{"compound": "rhombohedral Ir3La", "space_group": "R-3m", "method": "optB86b-vdW", "total magnetic moment per atom [μB/atom]": 0.00}
{"compound": "elpasolite BiF6NaRb2", "method": "r2SCAN", "total magnetic moment per atom [μB/atom]": 0.00}
{"compound": "Ba2CrTaO6", "space_group": "P63/mmc", "method": "r2SCAN+U", "total magnetic moment per atom [μB/atom]": 0.00}
{"compound": "rhombohedral CsPrS2", "space_group": "R-3m", "method": "r2SCAN", "remark": "4f moments left out", "total magnetic moment per atom [μB/atom]": 0.00}
{"compound": "tetragonal AlNiTa4", "space_group": "P4/mcc", "method": "r2SCAN", "total magnetic moment per atom [μB/atom]": 0.00}
{"compound": "tetragonal Li2S4W", "space_group": "P-42m", "method": "vdW-DF-cx", "total magnetic moment per atom [μB/atom]": 0.00}
{"compound": "orthorhombic CMn2ScSi", "space_group": "Cmcm", "method": "r2SCAN", "total magnetic moment per atom [μB/atom]": 0.65}
{"compound": "rhombohedral Al8C7Zr", "space_group": "R-3m", "method": "r2SCAN", "total magnetic moment per atom [μB/atom]": 0.00}
{"compound": "Co3O2(BO3)", "space_group": "Pbam", "method": "r2SCAN+U", "total magnetic moment per atom [μB/atom]": 0.33}
{"compound": "orthorhombic Cd4SeTe3", "space_group": "Pmm2", "method": "r2SCAN", "total magnetic moment per atom [μB/atom]": 0.00}
{"compound": "cubic B3LiN6Sr4", "space_group": "Im-3m", "method": "r2SCAN+rVV10", "total magnetic moment per atom [μB/atom]": 0.00}
{"compound": "tetragonal LiNSr", "space_group": "P42/mmc", "method": "rev-vdW-DF2", "total magnetic moment per atom [μB/atom]": 0.00}
{"compound": "rhombohedral PbTb2Te", "space_group": "R-3m", "method": "HSE06", "remark": "4f moments left out", "total magnetic moment per atom [μB/atom]": 0.00}
{"compound": "YRhGa3Ge", "space_group": "I4/mmm", "method": "r2SCAN", "total magnetic moment per atom [μB/atom]": 0.00}
{"compound": "rhombohedral AsBr2Y2", "space_group": "R-3m", "method": "r2SCAN", "total magnetic moment per atom [μB/atom]": 0.00}
{"compound": "tetragonal Sr2IrO4 (distrontium iridium tetroxide)", "space_group": "I4/mmm", "method": "r2SCAN", "remark": "the magnetic order is undecided", "total magnetic moment per atom [μB/atom]": 0.13, "experiment": "Sr2IrO4 (I41/acd): saturation moment per atom = 0.02 μB (weak ferromagnetic moment from spin canting, approximate)"}
{"compound": "monoclinic Ag2CdS3SeSi", "space_group": "Cm", "method": "r2SCAN+rVV10", "total magnetic moment per atom [μB/atom]": 0.00}
{"compound": "tetragonal CdCuPd2", "space_group": "I4/mmm", "method": "r2SCAN", "total magnetic moment per atom [μB/atom]": 0.00}
{"compound": "SnWO4", "space_group": "P213", "method": "r2SCAN", "total magnetic moment per atom [μB/atom]": 0.00}
{"compound": "low-temperature phase manganese bismuthide", "space_group": "P63/mmc", "method": "r2SCAN", "total magnetic moment per atom [μB/atom]": 1.98, "experiment": "saturation moment per atom = 1.9 μB (low-temperature phase (LTP), low temperature, approximate, magnetometer)"}
{"compound": "hexagonal GaHf5Sn3", "space_group": "P63/mcm", "method": "r2SCAN", "total magnetic moment per atom [μB/atom]": 0.00}
{"compound": "β-silver(I) telluride", "method": "r2SCAN+rVV10", "total magnetic moment per atom [μB/atom]": 0.00}
{"compound": "LiGe3SbTe5", "space_group": "R3m", "method": "r2SCAN+rVV10", "total magnetic moment per atom [μB/atom]": 0.00}
{"compound": "orthorhombic Cd5S4Se", "space_group": "Cmc21", "method": "r2SCAN+rVV10", "total magnetic moment per atom [μB/atom]": 0.00}
{"compound": "CuV6O15", "space_group": "P1", "method": "r2SCAN+U", "remark": "the magnetic order is undecided", "total magnetic moment per atom [μB/atom]": 0.05}
{"compound": "KCdSb", "space_group": "P4/nmm", "method": "r2SCAN", "total magnetic moment per atom [μB/atom]": 0.00}
{"compound": "orthorhombic AlGeO5Y", "space_group": "Pbam", "method": "HSE06", "total magnetic moment per atom [μB/atom]": 0.00}
{"compound": "D023 hafnium trialuminide", "space_group": "I4/mmm", "method": "r2SCAN", "total magnetic moment per atom [μB/atom]": 0.00}
{"compound": "tetragonal Bi3Mg4Rb", "space_group": "P4/mmm", "method": "r2SCAN+rVV10", "total magnetic moment per atom [μB/atom]": 0.00}
{"compound": "trigonal DyO6SbSn", "space_group": "P312", "method": "HSE06", "remark": "4f moments left out", "total magnetic moment per atom [μB/atom]": 0.00}
{"compound": "monoclinic C3Cr2Nb2", "space_group": "C2/m", "method": "r2SCAN", "total magnetic moment per atom [μB/atom]": 0.00}
{"compound": "tetragonal Be2P4SiSn", "space_group": "I-4", "method": "r2SCAN", "total magnetic moment per atom [μB/atom]": 0.00}